the polar Pca2₁ phase of HfO2 with 6.25 cat.% Al and 6.25 cat.% Ta (biaxially strained (0%) (001) film, single Hf28Al2Ta2O64 SQS, coherent polarization reversal by exchange of the polar and nonpolar spacer layers) was studied in r²SCAN+rVV10, where its mean distance moved by the anions relative to the cations equals 0.511 Å and its average dynamical charge per anion along the switching path equals -1.95 e.
Within RPBE, an O vacancy near the HfO2/SiO2/Si0.5Ge0.5(001) interface (Si0.5Ge0.5 strained to Si) (0.3 Å into the Si0.5Ge0.5 from interface 1, the upper (001) face of Si0.5Ge0.5 against SiO2, total charge 0, reaction: Si-Si + H2O → Si-OH + H-Si) (remark: one path at one site in one model; not checked against measurements) is found to have a forward barrier height of 3.07 eV, a reverse reaction barrier of 1.39 eV and an energy of reaction (final minus initial state) of 1.68 eV.
A Ga atom (bonded to 4 O; 3.22 Å from the defect) at an O vacancy with one H 2.1 Å away (charge -1; as H on metal; the missing O was bonded to 3 Ga; the metals nearest to the vacant site are Ga at 1.5 Å, Ga at 1.6 Å, Ga at 2.1 Å, Ga at 3.2 Å and Zn at 3.3 Å) in amorphous Ga-Zn oxide (Ga:Zn = 5:1) was studied in HSE06 on r²SCAN geometries (remark: such values missed their lab check; a learned potential made the glass; metals trap two of the electrons; the sign means little, as η is near 1), where its gallium-71 quadrupolar coupling C_Q equals 16.3 MHz.
Within DD-PBE0 on HSE06 geometries, a Ca–Cl defect pair (Ca_Zr–Cl_O) in m-ZrO2 (charge 0, spin 1/2, on the O site with 3 Zr at a mean 2.09 Å, about C1 symmetry, nucleus: Zr with 6 O at 2.06 to 2.19 Å and 1 Cl at 2.48 Å, 4.42 Å from the atom with the most spin) (remark: this charge is never the stable one) is found to have an e²qQ/h (⁹¹Zr) of -33.4 MHz and a Voronoi spin population of the atom of 0.002 electrons.
The removal of one surface atom as HfF(g) on HfN(100) + 14.7 F/nm² (adsorbed on the bare surface) (0.81 nm² supercell) was studied in RPBE//r²SCAN+rVV10 (remark: not checked against measurements; a rebuilt layer, which a real surface needn't reach; an upper bound; r2SCAN+rVV10's magnetism here may be an artefact), where its minimum removal energy over the sites sampled, any ligands coming from the surface equals 6.24 eV.
GaP:Te (F-43m, N_Te = 3.9×10²⁰ cm⁻³, 1.56% of P sites) (periodic neutral impurities, r2SCAN lattice of the undoped host, spin-orbit coupling neglected) was studied in TASK on r²SCAN geometries (remark: the same calculation in HSE06 missed its lab check), where its optical effective mass of the undoped host in the rigid-band approximation at the same electron concentration equals 0.356 m_e and its unscreened plasma energy of the undoped host in the rigid-band approximation at the same electron concentration equals 1.22 eV.
Ge interstitial migration in TiB2 [P6/mmm] was studied in DFT (r2SCAN) (remark: not checked against measurements), where its migration barrier within the (001) plane equals 3.68 eV, its Em (3D), upper bound equals 3.93 eV, its true interstitial energy above the ground-state configuration on a host lattice site equals 2.90 eV and its activation energy for migration as a true interstitial, with no stop on a host atom's site equals 0.78 eV.
Within r²SCAN+rVV10//rev-vdW-DF2, the reaction SiH3CH3* → SiH2CH3* + H* on Ni/Si-terminated NiSi(111) with 1.9 dmap (1-dimethylamino-2-propoxide) per nm² preadsorbed (1.54 nm² cell, dmap: 1-dimethylamino-2-propoxide) (remark: not checked against measurements; an adsorbed state may be short-lived; the layer rearranges into a lower form than its reference; the layer has a lower arrangement that the search missed) is found to have a ΔE_rxn (species adsorbed separately) of -1.46 eV.
The ligand transfer F* + SiCl4 → Cl* + SiFCl3, which hands Cl to a top Ga atom (originally bonded to 3 N and 3 F) on GaN(0001):F (3 F per 4 top Ga) (1.40 nm² supercell) was studied in r²SCAN+rVV10 (remark: this method missed its lab check on barriers; a higher saddle may lie on the way; a lower path may exist; other bonds change too; the polar slab has an unscreened field), where its barrier height measured from the adsorbed state equals 0.14 eV, its TS energy relative to separated reactants equals -0.84 eV, its reverse barrier from the adsorbed products equals 0.97 eV and its maximum energy climb along the path through desorption, from any state to a later one equals 0.98 eV.
Within DFT (PBEsol), the band of the symmetric stretch of H bonded to Mo and Si (mixed with the antisymmetric stretch of H bonded to Mo and Si; 2 modes per cell) at the reacting site after the step SiH4 → SiH3* + H* on pristine Mo(110) slab (1.1 nm² surface cell) (remark: such values missed their lab check in r2SCAN+rVV10; the product may have lower forms) is found to have a harmonic vibrational frequency (intensity-weighted average) of 1533 cm⁻¹.
the reaction Ru(CH3CH(CH2)CH3)F4* → RuF4* + CH3CH(CH2)CH3* on Al/Ru-terminated RuAl(110) was studied in rev-vdW-DF2, where its r(Ru···C) of the scissile bond in the transition structure equals 2.82 Å, its TS imaginary mode frequency with a frozen slab (absolute value) equals 134 cm⁻¹, its net atomic Bader charges summed over the adsorbate in the transition state equals -2.08 e and its ZPE correction to Ea,fwd equals -0.05 eV.
Within optB88-vdW//rev-vdW-DF2, H2O* → OH* + H* on Ir(111) precovered with 1.9 hfac nm⁻² (1.61 nm² cell, hfac: hexafluoroacetylacetonate) (remark: the same calculation in rev-vdW-DF2 missed its lab check on clean surfaces' barriers; the layer rearranges into a higher form than its reference, and a lower one may exist; the clean surface's cell may differ in width) is found to have a change in transition-state energy from the clean surface, with both energies relative to the gas of -0.05 eV.